First-principles data

(100) In2Ag2Ba surface in P4/nmm, no. 129, 4.8 Å film by r2SCAN (remark: doubtful: the cells may differ in a second way, such as a distortion that only some of them made, so their differences needn't come from the stated change) → vacuum work function 3.5 eV